Ru(CH2CHCHCH2)(CO)(ads) → Ru(CO)(ads) + CH2CHCHCH2(ads) on Ru(0001)
functional: harmonic transition-state theory on optB88-vdW//rev-vdW-DF2
remark: the same calculation in rev-vdW-DF2 missed its lab check on barriers
base-10 logarithm of the forward reaction rate constant in s⁻¹ at 200 °C: 6.5
base-10 logarithm of the forward reaction rate constant in s⁻¹ at 300 °C: 7.6
base-10 logarithm of the forward reaction rate constant in s⁻¹ at 400 °C: 8.4
log10 of the backward rate constant in site⁻¹ s⁻¹ at 300 °C and unit coverages: 9.7

the reaction cyclo[C(CH2CH3)CHCH(O)CHCHCH]* → cyclo[C(CHCH3)CHCH(O)CHCHCH]* + H* on Mo(111)
functional: harmonic transition-state theory on rev-vdW-DF2
remark: this method missed its lab check on barriers
base-10 logarithm of the forward reaction rate constant in s⁻¹ at 200 °C: 11.6
base-10 logarithm of the forward reaction rate constant in s⁻¹ at 300 °C: 11.8
base-10 logarithm of the forward reaction rate constant in s⁻¹ at 400 °C: 12.0
log10 of the backward rate constant in site⁻¹ s⁻¹ at 300 °C and unit coverages: 7.6